Computed values

According to DFT (r2SCAN), Al3La9N2 [#164] has a distance between the nearest lanthanum and nitrogen atoms of 2.44 Å and a distance between the nearest lanthanum and aluminum atoms of 3.58 Å.

At the hybrid DFT (HSE06) level, C4H16N2O8S2Zn [#12] shows a calculated smallest valence-to-conduction band separation at the same k-point of 6.86 eV and a calculated energy gap including spin-orbit interaction of 6.83 eV.

At the DFT (r2SCAN) level, CoMnP2 [#11] shows a number of 3d electrons per manganese atom in filled states of 6.0, an E_F-referenced center of mass of the occupied Mn 3d partial DOS of -2.47 eV, a number of 3d electrons per cobalt atom in filled states of 8.0, an E_F-referenced center of mass of the occupied Co 3d partial DOS of -2.44 eV, a number of 3p electrons per phosphorus atom in filled states of 3.6 and an E_F-referenced center of mass of the occupied P 3p partial DOS of -5.06 eV.

At the hybrid DFT (HSE06) level, CsGeNbS5 [#2] shows a calculated bandgap of 1.6 eV.

At the r2SCAN+rVV10 level, the 237Np Mössbauer spectrum of ZrNp2Rb3S6 [#12] shows a neptunium isomer shift referenced to NpAl2 of 21 mm/s.

At the DFT (r2SCAN) level, Zn2Cu2Mg [#166] shows a wavelength of the reflectance dip of 650 nm and a reflectance at the dip minimum of 52 %.

At the r2SCAN+U level, PdFeF6 [#148] shows an effective DOS N_v (T = 300 K) of 5e+19 per cm³, a separation of the two highest valence bands in the VBM spin channel of 1.19 eV and an energy offset to the valence-band maximum of the other spin channel of 0.91 eV.

According to r2SCAN+rVV10, C14H18I2N2 [#14] has a formation energy per atom of -0.1 eV per atom.

According to r2SCAN+U, Cr3NiY4O12 [#2] has a magnetization of 0.21 T.

According to r2SCAN+rVV10, AlAuSe2 [#84] has an electron effective mass of 0.65 m_e.

At the DFT (r2SCAN) level, AuPd6Fe2 [#12] shows an average volume of iron atoms by Bader partitioning of 10.8 Å³, an average volume of palladium atoms by Bader partitioning of 15.5 Å³ and an average volume of gold atoms by Bader partitioning of 17.8 Å³.

According to r2SCAN+U, UCaRbCl6 [#163] has a calculated smallest valence-to-conduction band separation at the same k-point of 2.54 eV and a calculated energy gap including spin-orbit interaction of 2.31 eV.